First-principles data

At the PBE+D3(BJ) level, neutral gallium on the indium site in ordered In0.5Ga0.5S0.5Se0.5 (space group P-6m2) (32-atom cell) shows an average displacement of first-nearest-neighbor atoms away from the defect site of -0.137 Å and a maximum host-atom displacement of 0.171 Å.
At the PBE level, neutral indium on the strontium site in NaSrIn3P4 (space group P-43m) (36-atom cell) shows an average displacement of first-nearest-neighbor atoms away from the defect site of -0.255 Å and a maximum host-atom displacement of 0.255 Å.
According to r2SCAN, a neutral Si-on-Ge antisite (site 1 of 6) in Ge3Si4 (space group P1) (28-atom cell) has an average displacement of first-nearest-neighbor atoms away from the defect site of -0.036 Å and a maximum host-atom displacement of 0.039 Å.
At the PBEsol level, the neutral sodium vacancy (next to 6 Br) in Na2NBr (space group P-6m2) (32-atom cell) shows an average displacement of first-nearest-neighbor atoms away from the defect site of 0.036 Å and a maximum host-atom displacement of 0.185 Å.
According to PBE, the neutral zirconium vacancy (8-fold site) in Zr5Bi3As (space group P63/mcm) (36-atom cell) has an average displacement of first-nearest-neighbor atoms away from the defect site of -0.088 Å and a maximum host-atom displacement of 0.133 Å.
At the PBE level, the neutral tantalum vacancy in TiTa2Ge2Si4 (space group C2) (27-atom cell) shows an average displacement of first-nearest-neighbor atoms away from the defect site of -0.054 Å and a maximum host-atom displacement of 0.161 Å.
At the r2SCAN level, the neutral fluorine vacancy in HfSF2 (space group P4/mmm) (32-atom cell) shows an average displacement of first-nearest-neighbor atoms away from the defect site of -0.057 Å and a maximum host-atom displacement of 0.137 Å.
According to PBE, the neutral indium vacancy in ordered Ga0.5In0.5As0.5Sb0.5 (space group R3m) (28-atom cell) has an average displacement of first-nearest-neighbor atoms away from the defect site of -0.231 Å and a maximum host-atom displacement of 0.290 Å.